SnCu2Au2 (P4/mbm), neutral gold vacancy, 30-atom cell, μi = μi(pure element) by PET-OMat-S (machine-learned potential) => formation enthalpy 0.86 eV
Ta2W3C5 (P-6m2), neutral W vacancy (site 2 of 2), 40-atom cell, from the pure elements by DFT-PBEsol => formation enthalpy 6.37 eV
Rb2CoNi2S4 (Fmmm), neutral H interstitial, 36-atom cell, from the pure elements by r²SCAN+rVV10 (remark: doubtful: it includes the strain energy of another functional's geometry) => formation enthalpy 0.27 eV
NbCu3Se3Te (R3m), neutral tellurium vacancy, 32-atom cell, μi = μi(pure element) by TM (remark: doubtful: it includes the strain energy of another functional's geometry) => formation enthalpy 3.79 eV
Al3Cu2NiZrSc2 (Amm2), neutral antisite zirconium on the copper sublattice, 36-atom cell, μi = μi(pure element) by DFT (LDA) (remark: doubtful: it includes the strain energy of another functional's geometry) => formation enthalpy 2.00 eV
Ga2BN3 (Imm2), neutral antisite gallium on the boron sublattice, 30-atom cell, μi = μi(pure element) by PET-OMat-S (machine-learned potential) => formation enthalpy 0.98 eV
Ni7Pt2Fe3 (P4/mmm), neutral nickel vacancy (next to 4 Fe, 6 Ni and 2 Pt), 48-atom cell, μi = μi(pure element) by BEEF-vdW (remark: doubtful: it includes the strain energy of another functional's geometry) => formation enthalpy 1.46 eV
Co4FeCuSe8 (I-4m2), neutral selenium vacancy (next to 3 Co and 1 Fe), 28-atom cell, μi = μi(pure element) by r²SCAN+rVV10 (remark: not the ground state; doubtful: it includes the strain energy of another functional's geometry) => formation enthalpy 2.88 eV
Pt6Rh2Ru (C2/m), neutral antisite ruthenium on the rhodium sublattice, 36-atom cell, μi = μi(pure element) by SCAN+rVV10 (remark: doubtful: it includes the strain energy of another functional's geometry) => formation enthalpy 0.01 eV
NbTiCN (P-6m2), neutral niobium vacancy (next to 4 C and 1 N), 36-atom cell, μi = μi(pure element) by r²SCAN+SOC => formation enthalpy 4.26 eV
B3 magnesium monosulfide, neutral magnesium vacancy, Mg-rich limit, 54-atom supercell by r²SCAN+D3(BJ) (remark: doubtful: it includes the strain energy of another functional's geometry) => formation enthalpy 6.77 eV
Sn2CoY6 (P31m), neutral antisite yttrium on the tin sublattice, 27-atom cell, μi = μi(pure element) by r²SCAN+rVV10+SOC => formation enthalpy 2.43 eV
chromic iodide (CrI3) (P-31m), neutral chromium vacancy, Cr-rich limit, 24-atom supercell by optB88-vdW (remark: doubtful: it includes the strain energy of another functional's geometry) => formation enthalpy 2.67 eV
Ni4PdSc5 (P4/mmm), neutral antisite palladium on the scandium sublattice (site 1 of 3), 40-atom cell, μi = μi(pure element) by DFT-r2SCAN => formation enthalpy 0.52 eV
Ir3Si7 (Im-3m), neutral iridium vacancy, Ir-rich limit, 40-atom supercell by DFT-HSE06 (remark: doubtful: it includes the strain energy of another functional's geometry) => formation enthalpy 6.07 eV
ordered MoVS1.5Te2.5 (P3m1), neutral antisite tellurium on the sulfur sublattice (site 3 of 3), 36-atom cell, μi = μi(pure element) by r²SCAN+rVV10 (remark: doubtful: it includes the strain energy of another functional's geometry) => formation enthalpy 0.73 eV